Simulation summary

Crystal; Symmetry; Theory; Result
Hf5Ga4Pb; #63; r2SCAN; "density 11.74 g/cm³; formation energy with respect to competing phases 73 meV/atom; cohesive energy per atom 5.04 eV/atom; DOS(EF) 0.48 per eV per atom"
Ti2AuC MAX phase; -; r2SCAN; "density 9.14 g/cm³; cohesive energy per atom 5.83 eV/atom; DOS(EF) 0.83 per eV per atom"
Na3In2Bi2Sb; #63; r2SCAN+rVV10; computed E_gap 0.0 eV
Tl2NiF4; #139; r2SCAN+U; density 7.83 g/cm³
K4Si5; #79; r2SCAN; magnetic moment per atom 0.0 μB per atom
HfFe4Ge2; Pnnm; r2SCAN; average volume per atom 14 Å³ per atom
EuGa2H8; #2; r2SCAN; computed lowest direct bandgap 0.85 eV
Li5CoN2; Pmmm; r2SCAN; computed lowest direct bandgap 0.33 eV
Li6B5C7; #189; PBE; "shear modulus 124 GPa; E 296 GPa"
NaBaBi; #189; r2SCAN; high-frequency dielectric constant ε∞ (r2SCAN) 9.52
SrRu2O6; P-31m; r2SCAN; "density 5.17 g/cm³; formation energy with respect to competing phases -58 meV/atom; cohesive energy per atom 5.16 eV/atom"
RbFeF3; #2; r2SCAN+U; E_form -2.8 eV/atom